Task: estimate the DFT (PBEsol) result for Ca₄Mg₇Zn (space group No. 38) (+1% biaxial strain in the (001) plane) (remark: doubtful).
Answer: energy relative to the unstrained cell 0.931 meV/atom

Q: What does PET-OMAD-S (machine-learned potential) give for a 2D slab of HfSnS₂Se₂ (-1% uniaxial strain in its plane, at right angles to a shortest lattice vector)?
A: The energy relative to the unstrained cell is 0.630 meV/atom and the uniaxial stress, positive in tension is -0.528 N/m.

Q: What does GFN1-xTB (tight binding) give for CuPt-type InAlP₂ (-1.2% biaxial strain in the (0001) plane)?
A: The energy relative to the unstrained cell is 2.924 meV/atom and the mean in-plane stress, positive in tension is -1.666 GPa.

Task: estimate the PET-OMat-S (machine-learned potential) result for Sn5Ge5Si6 (space group Cm) (+2.25% biaxial strain in the (001) plane).
Answer: energy relative to the unstrained cell 8.604 meV/atom and mean in-plane stress, positive in tension 2.281 GPa

Task: estimate the PET-OMAD-S+D3(BJ) (machine-learned potential) result for Sr₂IrVO₆ (space group No. 87) (+1% biaxial strain in the (110) plane).
Answer: energy relative to the unstrained cell 2.536 meV/atom and mean in-plane stress, positive in tension 3.597 GPa

Q: What does PET-OMAD-S (machine-learned potential) give for Tl₆VNbO₈ (space group No. 38) (+1.6% biaxial strain in the (001) plane)?
A: The energy relative to the unstrained cell is 1.532 meV/atom and the mean in-plane stress, positive in tension is 0.755 GPa.

Task: estimate the MACE-MPA-0 (machine-learned potential) result for CoNi₂Cu₂ (space group No. 160) (+1.5% biaxial strain in the (0001) plane, other dimensions held).
Answer: energy relative to the unstrained cell 6.243 meV/atom and mean in-plane stress, positive in tension 5.654 GPa

Task: estimate the r2SCAN meta-GGA result for Rb6ClBr5 (space group C2/m) (+1% biaxial strain in the (100) plane).
Answer: energy relative to the unstrained cell 0.659 meV/atom and mean in-plane stress, positive in tension 0.340 GPa